Calculated properties

Task: estimate the MACE-MPA-0 (machine-learned potential) result for GaRe5 in Cmmm.
Answer: volume 15.1 Å³ per atom